First-principles data

Q: What does hybrid DFT (HSE06) give for RhPS (space group Pca21)?
A: The theoretical least direct gap is 2.52 eV.

Task: estimate the r2SCAN+rVV10 result for Cs4CoO2Te (space group Immm).
Answer: theoretical least direct gap 0.29 eV

Task: estimate the r2SCAN+rVV10 result for Mg2Br3Cl (space group R-3m) (no spin).
Answer: theoretical least direct gap 5.34 eV

Q: What does DFT (r2SCAN) give for Zr3Te2S2Br4 (space group P2/m)?
A: The theoretical least direct gap is 0.15 eV.